First-principles data

Ir<sub>2</sub>Mg<sub>6</sub>O<sub>9</sub> (space group P-31m, no. 162) was studied in r2SCAN meta-GGA, where its magnetic moment equals 0.00 μB/atom.
Within r²SCAN+rVV10, silicon dioxide (space group C2, no. 5) is found to have a magnetic moment of 0.00 μB/atom.
Within DFT (PBEsol), Zr5N6 (space group R-3m) is found to have a magnetic moment of 0.00 μB/atom.
Within r²SCANh, AlCaSi<sub>2</sub> (space group P-3m1, no. 164) is found to have a magnetic moment of 0.00 μB/atom.
Os<sub>2</sub>Si<sub>2</sub>Zr (space group Pbca, no. 61) was studied in r2SCAN meta-GGA, where its magnetic moment equals 0.00 μB/atom.
AlCuRu<sub>8</sub> (space group P2/m, no. 10) was studied in r2SCAN meta-GGA, where its magnetic moment equals 0.00 μB/atom.
Ba5BeTa24O66 (space group P3) was studied in r2SCAN meta-GGA, where its magnetic moment equals 0.00 μB/atom.
Hf<sub>2</sub>N<sub>6</sub>RbSc<sub>3</sub> (space group P6<sub>3</sub>/mmc, no. 194) was studied in r2SCAN meta-GGA, where its magnetic moment equals 0.00 μB/atom.
Within r²SCAN+U+rVV10, chromous chloride (space group C2/m, no. 12) is found to have a magnetic moment of 0.00 μB/atom.
Within r2SCAN meta-GGA, Y2Hf5O13 (space group P1) is found to have a magnetic moment of 0.00 μB/atom.
Ni<sub>2</sub>Sr<sub>2</sub>Zn (space group P-3m1, no. 164) was studied in r²SCAN+rVV10, where its magnetic moment equals 0.00 μB/atom.
Bi<sub>2</sub>CaO<sub>4</sub> (space group I4/mmm, no. 139) was studied in r²SCAN+rVV10, where its magnetic moment equals 0.00 μB/atom.
GeSeTi (space group P4/nmm, no. 129) was studied in r²SCAN+rVV10, where its magnetic moment equals 0.00 μB/atom.
Within r2SCAN meta-GGA, Ag<sub>7</sub>GeS<sub>6</sub> (space group P2<sub>1</sub>3, no. 198) is found to have a magnetic moment of 0.00 μB/atom.
Within r²SCAN+U, rutile HfO2 (space group P42/mnm) is found to have a magnetic moment of 0.00 μB/atom.
Within r²SCAN+rVV10, CaHf<sub>2</sub>O<sub>6</sub>Sr (space group P2<sub>1</sub>/m, no. 11) is found to have a magnetic moment of 0.00 μB/atom.